## Th2ReTc2Al (Cmcm)
a calculation of the electrons' pair interaction (RPA screening on LDA's bands, with Morel-Anderson retardation) results
Coulomb pseudopotential μ* for a phonon energy of 25 meV: 0.13